Compound; Space group; System; Theory; Remark; E_surf [J m-2]
Ga4As3P; P-43m; (310) surface; r²SCAN+rVV10; -; 1.1
Mg5Ru; C2/m; (20-1) surface; DFT-r2SCAN; -; 0.9
Dy3Pr2Si4; P2_1/c; (30-2) facet; DFT-r2SCAN; -; 1.2
WCa3O6; P2_1/c; (010) facet; r²SCAN+rVV10; -; 1.3
MgZnSe2; Pmn21; (010) surface; r²SCAN+rVV10; -; 0.5
CoMn3; Cmcm; (221) facet; DFT-r2SCAN; -; 2.0
ZnSiAsP; Cc; (20-1) surface; DFT-r2SCAN; -; 0.9
AlInS3; P6_1; (11-21) facet; r²SCAN+rVV10; may be polar; 0.7
NaAsTe2; R-3m; (10-11) facet; r²SCAN+rVV10; -; 0.3
Ta2HfC3; Immm; (103) facet; DFT-r2SCAN; -; 1.8
HgMgSeS; P3m1; (11-20) facet; r²SCAN+rVV10; -; 0.4
RhPd3Bi8; P2/m; (100) surface; r²SCAN+rVV10; -; 0.8
TaTl3O4; Imm2; (011) facet; DFT-r2SCAN; -; 0.2
Ruddlesden–Popper Ti2Sr3O7; I4/mmm; (001) facet; r²SCAN+U; -; 0.7
VSrS3; Cmc2_1; (021) facet; DFT-r2SCAN; -; 0.6
SmTi4N6; Cmcm; (130) surface; DFT-r2SCAN; -; 1.3
CaSb3; P-1; (1-10) facet; DFT-r2SCAN; -; 0.4
OsScB2; Pnma; (210) facet; DFT-r2SCAN; -; 2.4
SrZnMn(PO4)2; P-1; (01-1) surface; r²SCAN+U; -; 0.5
Ti2HfC3; P-3m1; (01-12) facet; DFT-r2SCAN; -; 1.8
Ag2ZnSnTe4; I-4; (110) surface; r²SCAN+rVV10; -; 0.5
Co3Ta; R-3m; (02-21) facet; DFT-r2SCAN; -; 2.7
Be4Ru; Cmcm; (010) facet; DFT-r2SCAN; -; 2.2
Sb3Te2S2; C2/m; (110) facet; r²SCAN+rVV10; perhaps lowered by a distortion; 0.2
schafarzikite-type MnSb2O4; -; (110) facet; DFT-r2SCAN; -; 0.3
FeCo6Al5; Cmmm; (112) surface; DFT-r2SCAN; -; 2.6
Ga2Au2Zn3CdS8; P1; (011) facet; DFT-r2SCAN; -; 0.2
Cr5B3; I4/mcm; (102) facet, no spin; DFT-r2SCAN; -; 3.5
Ta4Y10O25; Pm; (100) facet; r²SCAN+rVV10; may be polar; 1.8
GeO; P2_12_12_1; (010) facet; DFT-r2SCAN; -; 0.3
Sn6Mn6Ho; P6/mmm; (0001) facet; DFT-r2SCAN; -; 0.8
LaBa2SbO6; R-3; (11-20) facet; DFT-r2SCAN; -; 1.0